DFT results

## LiIn(CO3)2 (space group R-3)
r2SCAN results
nearest neighbours (C–O): 1.28 Å
nearest neighbours (Li–O): 2.15 Å
nearest neighbours (In–O): 2.17 Å

## ScIrCuAl (space group F-43m)
r2SCAN results
states at the Fermi level per eV per atom of its element (Sc 3d): 0.58
states at the Fermi level per eV per atom of its element (Ir 5d): 0.56
states at the Fermi level per eV per atom of its element (Cu 3d): 0.16
states at the Fermi level per eV per atom of its element (Al 3p): 0.50

## C2H8NO3P (space group P2_12_12_1)
r2SCAN+rVV10 results
gap slope with pressure: 148 meV/GPa
calculated gap slope with log volume: -3.09 eV
calculated least direct gap slope with log volume: -3.43 eV
hydrostatic bulk modulus: 20.9 GPa

## PrAl3Br12 (space group P3_121)
r2SCAN+rVV10 results
mean Bader charge (Pr): 2.05 e
mean Bader charge (Al): 2.36 e
mean Bader charge (Br): -0.76 e

## BaNiCuAl5 (space group Imm2)
r2SCAN results
mean Bader basin volume (Ba): 25.3 Å³
mean Bader basin volume (Ni): 28.8 Å³
mean Bader basin volume (Cu): 27.1 Å³
mean Bader basin volume (Al): 13.3 Å³

## Ti2Ta2Nb3 (space group C2/m)
r2SCAN results
interband ε2 (3 eV): 16
interband ε2 (5 eV): 16

## CoRh2Al8 (space group Immm)
r2SCAN results
wavelength (dip in reflectance): 550 nm
reflectance (dip in reflectance): 46 %

## DyZn3 (space group Pnma)
r2SCAN results
reflectance (450 nm): 54 %
reflectance (550 nm): 54 %
reflectance (633 nm): 56 %
reflectance (650 nm): 56 %

## Pm6CrSi2S14 (space group P1)
HSE06 results
remark: 4f levels left out
calculated least direct gap: 1.61 eV

## CsLi2Cd2F7 (space group Imm2)
r2SCAN results
energy above hull: 80 meV/atom
cohesive energy: 3.75 eV/atom
density: 4.86 g/cm³

## Rb2SnTe3O12 (space group R-3m)
r2SCAN shifted to the HSE06 gap results
onset of direct absorption at 1 per μm: 3.70 eV
calculated onset above band gap: 0.91 eV
onset of direct absorption at 10 per μm: 4.63 eV
direct absorption at 589 nm: 0.00 per μm
efficiency of an ideal solar cell 0.5 μm thick by direct absorption: 0.6 %

## K6O(PO4)Cl (space group F-43m)
r2SCAN shifted to the HSE06 gap results
refractive index at long wavelengths: 1.54
electronic permittivity: 2.38
refractive index at 589 nm: 1.57
Abbe number: 24
onset of direct absorption at 1 per μm: 3.33 eV
calculated onset above band gap: 0.07 eV

## AuTa2F12 (space group P-1)
r2SCAN+rVV10 results
nearest neighbours (Ta–F): 1.84 Å
nearest neighbours (Au–F): 2.11 Å

## VZn13 (space group C2/m)
r2SCAN results
net moment: 0.00 μB/atom

## Y4SbAs2Te (space group P2/m)
r2SCAN+rVV10 results
band centre from the Fermi level (filled shells, As 4s): -11.25 eV
electrons per atom (filled shells, As 4p): 4.0
band centre from the Fermi level (filled shells, As 4p): -3.17 eV
electrons per atom (filled shells, Te 5s): 1.6
band centre from the Fermi level (filled shells, Te 5s): -12.49 eV
electrons per atom (filled shells, Te 5p): 4.5

## RaSrCu2O4 (space group P4/mmm)
r2SCAN+U results
field gradient Vzz (Cu): -2.78 ×10²¹ V/m²
field gradient's asymmetry (Cu): 0.00
quadrupole coupling size (Cu): 14.8 MHz
highest NQR line (Cu): 7.38 MHz
field gradient Vzz (O): 13.5 ×10²¹ V/m²
field gradient's asymmetry (O): 0.51

## Ca2Ge7O16 (space group P-4b2)
r2SCAN with spin–orbit coupling results
valence spin splitting: 0.00 meV
conduction spin splitting: 0.00 meV

## Sr2AgBi2 (space group C2/m)
r2SCAN+rVV10 results
states at the Fermi level per eV per atom of its element (Sr 4d): 0.087
states at the Fermi level per eV per atom of its element (Ag 4d): 0.019
states at the Fermi level per eV per atom of its element (Bi 6s): 0.010
states at the Fermi level per eV per atom of its element (Bi 6p): 0.20

## Ho2CF2 (space group P-3m1)
r2SCAN results
bulk modulus: 133 GPa

## BaZrAs2 (space group R-3m)
r2SCAN+rVV10 results
permittivity at 633 nm (ε1): 3.5
permittivity at 633 nm (ε2): 12

## C8H4Br6 (space group P2_1/c)
r2SCAN+rVV10 results
hole mass (along b): 1.5 m_e
hole mass (along [10−1]): 2.2 m_e
hole mass (at 22° from the normal to the bc plane): 8.6 m_e

## BaLaCuSi3 (space group Fmmm)
r2SCAN results
reflectance (450 nm): 42 %
reflectance (550 nm): 46 %
reflectance (633 nm): 41 %
reflectance (650 nm): 40 %

## Ca3Fe7Si6O24 (space group P1)
r2SCAN+U results
effective density of valence states at 300 K: 8e+20 per cm³
distance to the next valence band of its spin: 0.00 eV
distance to the valence top of the other spin: 0.09 eV

## WSb2S (space group C2/m)
r2SCAN results
interband ε2 (0.5 eV): 12
interband ε2 (0.75 eV): 17
interband ε2 (1 eV): 15
interband ε2 (1.25 eV): 8.7
interband ε2 (1.5 eV): 8.1
interband ε2 (2 eV): 12

## SrLaIn (space group P3m1)
r2SCAN results
absorption of a small sphere in water (400 to 700 nm): 23 μm²/μm³
absorption of a small sphere in water (700 to 1350 nm): 5.7 μm²/μm³

## CaLaPt2Ga2 (space group P-3m1)
r2SCAN results
elastic constant (C11): 150 GPa
elastic constant (C12): 106 GPa
elastic constant (C13): 60.6 GPa
elastic constant (C33): 58.5 GPa
elastic constant (C44): 24.6 GPa
elastic constant (C14): -5.8 GPa

## Cs2RbFe(CN)6 (space group P2_1/c)
r2SCAN results
energy of formation: -0.20 eV/atom

## CsBaF3 (space group C2/c)
r2SCAN results
nearest neighbours (Ba–F): 2.56 Å
nearest neighbours (Cs–F): 2.97 Å

## CsK2Al3F12 (space group R-3m)
r2SCAN results
electrons per atom (filled shells, Cs 5p): 5.9
band centre from the valence band top (filled shells, Cs 5p): -3.75 eV
electrons per atom (filled shells, K 3p): 6.0
band centre from the valence band top (filled shells, K 3p): -10.17 eV
electrons per atom (filled shells, Al 3p): 0.5
band centre from the valence band top (filled shells, Al 3p): -3.63 eV

## Cu5RhBr12 (space group C2/m)
r2SCAN+U+rVV10 results
field gradient Vzz (Rh): 3.67 ×10²¹ V/m²
field gradient's asymmetry (Rh): 0.36

## Cs2Pa2Se5 (space group Cmce)
r2SCAN+rVV10 results
mean Bader charge (Cs): 0.77 e
mean Bader charge (Pa): 2.04 e
mean Bader charge (Se): -1.12 e

## LiBa4Tl3 (space group R-3m)
r2SCAN results
nearest neighbours (Ba–Tl): 3.64 Å
nearest neighbours (Li–Ba): 3.75 Å